Calculated properties

breakup of the free negative ion SiCl4⁻ into SiCl3⁻ and Cl fragments by ωB97M-V//ωB97X-D3(BJ) (remark: not checked against measurements) => dissociation energy at 0 K 2.37 eV
the gas-phase dissociation WF⁺ → W⁺ + F by ωB97M-V//ωB97X-D3(BJ) (remark: not checked against measurements; includes a large, rough spin-orbit shift) => dissociation energy at 0 K 5.06 eV
gas-phase dissociation dmap⁻ → CH2NMe2⁻ + MeCHO, parent molecule: 1-dimethylamino-2-propoxyl radical by ωB97M-V//ωB97X-D3(BJ) (remark: not checked against measurements) => dissociation energy at 0 K 2.10 eV
the gas-phase dissociation Ge2⁻ → Ge⁻ + Ge, parent molecule: digermanium by ωB97M-V//ωB97X-D3(BJ) (remark: not checked against measurements; an atom's spin-orbit lowering may be too small) => dissociation energy at 0 K 3.26 eV
the gas-phase dissociation Sn(NMe2)⁺ → Sn⁺ + NMe2 by ωB97M-V//ωB97X-D3(BJ) (remark: not checked against measurements) => dissociation energy at 0 K 3.19 eV
gas-phase dissociation InCl(NEtMe)⁺ (rearranged) → In(NEtMe) + Cl⁺ by ωB97M-V//ωB97X-D3(BJ) (remark: not checked against measurements; the ion is at best metastable) => dissociation energy at 0 K 8.44 eV
gas-phase dissociation SiH2(nPr)⁺ → SiH2 + nPr⁺ (rearranged) by ωB97M-V//ωB97X-D3(BJ) (remark: not checked against measurements) => dissociation energy at 0 K 2.80 eV
gas-phase reaction FeOBr2⁻ → FeOBr + Br⁻ by ωB97M-V//ωB97X-D3(BJ) (remark: not checked against measurements; the double hybrid and the other functionals disagree) => dissociation energy at 0 K 2.63 eV
gas-phase unimolecular decomposition of the ZrOF2 cation to ZrOF + F⁺ by ωB97M-V//ωB97X-D3(BJ) (remark: not checked against measurements) => dissociation energy at 0 K 13.54 eV
gas-phase reaction RuFCl3⁻ → RuCl3 + F⁻ by ωB97M-V//ωB97X-D3(BJ) (remark: not checked against measurements) => dissociation energy at 0 K 4.30 eV
gas-phase dissociation AuMe(N2)⁺ → Au(N2) + CH3⁺ by ωB97M-V//ωB97X-D3(BJ) (remark: not checked against measurements; a ligand is only loosely held, with no true bond) => dissociation energy at 0 K 3.81 eV
dissociation of ZnBr⁻ into Zn and Br⁻ in the gas phase by ωB97M-V//ωB97X-D3(BJ) (remark: not checked against measurements) => dissociation energy at 0 K 0.55 eV
gas-phase unimolecular decomposition of the SiH(NiPr2) cation to Si(NiPr2) + H⁺ by ωB97M-V//ωB97X-D3(BJ) (remark: not checked against measurements) => dissociation energy at 0 K 8.98 eV
breakup of the free negative ion SiH2F2⁻ into SiHF2⁻ and H fragments by ωB97M-V//ωB97X-D3(BJ) (remark: not checked against measurements; the ion is at best metastable) => dissociation energy at 0 K 1.45 eV
the gas-phase dissociation InH2(tBu)⁺ → InH2 + tBu⁺ by ωB97M-V//ωB97X-D3(BJ) (remark: not checked against measurements) => dissociation energy at 0 K 1.29 eV
gas-phase reaction SiH(OH)2⁻ → Si(OH)2 + H⁻ by ωB97M-V//ωB97X-D3(BJ) (remark: not checked against measurements) => dissociation energy at 0 K 2.00 eV
gas-phase dissociation MgCl(OMe)⁻ → Mg(OMe)⁻ + Cl by ωB97M-V//ωB97X-D3(BJ) (remark: not checked against measurements) => dissociation energy at 0 K 4.20 eV
gas-phase dissociation SiCpH2⁺ → SiCpH⁺ + H by ωB97M-V//ωB97X-D3(BJ) (remark: not checked against measurements) => dissociation energy at 0 K 3.47 eV
gas-phase unimolecular decomposition of the SiF3O cation to SiF3 + O⁺ by ωB97M-V//ωB97X-D3(BJ) (remark: not checked against measurements; unsure, as CCSD(T) disagrees) => dissociation energy at 0 K 6.17 eV
the gas-phase dissociation CF3CH=CF2⁻ → CF2=CH + CF3⁻, parent molecule: 1,1,3,3,3-pentafluoropropene by ωB97M-V//ωB97X-D3(BJ) (remark: not checked against measurements) => dissociation energy at 0 K 3.03 eV
gas-phase reaction OsI3⁻ → OsI2 + I⁻ by ωB97M-V//ωB97X-D3(BJ) (remark: not checked against measurements) => dissociation energy at 0 K 2.26 eV
reaction Ru(O)H⁺(g) → RuO⁺(g) + H(g) by ωB97M-V//ωB97X-D3(BJ) (remark: not checked against measurements; a ground state's spin is unsure) => dissociation energy at 0 K 2.10 eV
Ga(NH2)2⁺ formation via neutral loss of NH2 from Ga(NH2)3⁺ in the gas phase by ωB97M-V//ωB97X-D3(BJ) (remark: not checked against measurements) => dissociation energy at 0 K 1.60 eV
gas-phase dissociation Ni(EtCp)F⁺ → Ni(EtCp) + F⁺ by ωB97M-V//ωB97X-D3(BJ) (remark: not checked against measurements; spin-contaminated) => dissociation energy at 0 K 14.40 eV